Simulation summary

Task: estimate the HSE result for ordered Ta0.5Nb0.5W0.5Mo0.5 (space group P4mm) (remark: without LO-TO splitting).
Answer: maximum zone-center phonon frequency (no LO-TO splitting) 266 cm-1

Task: estimate the r²SCAN result for Li2Pb2Se3 (space group C2/m) (remark: without LO-TO splitting).
Answer: maximum zone-center phonon frequency (no LO-TO splitting) 369 cm-1

Task: estimate the r²SCAN result for Cu2AlBS4 (space group I-4) (remark: without LO-TO splitting).
Answer: maximum zone-center phonon frequency (no LO-TO splitting) 604 cm-1

Task: estimate the GGA-PBEsol result for HfTiCu (space group I4mm) (remark: without LO-TO splitting).
Answer: maximum zone-center phonon frequency (no LO-TO splitting) 247 cm-1

Q: What does GGA-PBEsol give for BaCaBeSb2 (space group Cmc21) ((100) in-plane biaxial strain of +1.6%) (remark: without LO-TO splitting)?
A: The maximum zone-center phonon frequency (no LO-TO splitting) is 356 cm-1.

Task: estimate the HSE result for LaIrPoO6 (space group P312) (remark: without LO-TO splitting).
Answer: maximum zone-center phonon frequency (no LO-TO splitting) 674 cm-1

Q: What does SevenNet-0+D3(BJ) (machine-learned potential) give for In2BiSbS2 (space group Cm) (uniaxial strain ε = -1% along [010]) (remark: without LO-TO splitting)?
A: The maximum zone-center phonon frequency (no LO-TO splitting) is 253 cm-1.

Q: What does GGA-PBEsol give for WAlS4 (space group C2/m) (remark: without LO-TO splitting)?
A: The maximum zone-center phonon frequency (no LO-TO splitting) is 437 cm-1.

Task: estimate the CHGNet 0.3.0+D3(BJ) (machine-learned potential) result for stannite Cu2ZnGeSe4 (space group I-42m) (+1.8% shear strain between [001] and [100]) (remark: without LO-TO splitting).
Answer: maximum zone-center phonon frequency (no LO-TO splitting) 199 cm-1

Q: What does r²SCAN+D3(BJ) give for O (space group Cmcm) (remark: without LO-TO splitting)?
A: The maximum zone-center phonon frequency (no LO-TO splitting) is 1625 cm-1.

Q: What does r²SCAN give for MgIr2Ga (space group Fm-3m) (remark: without LO-TO splitting)?
A: The maximum zone-center phonon frequency (no LO-TO splitting) is 349 cm-1.

Q: What does EAM (force field) give for Pd2Ni (space group I4/mmm) (+1% uniaxial strain along [001]) (remark: without LO-TO splitting)?
A: The maximum zone-center phonon frequency (no LO-TO splitting) is 225 cm-1.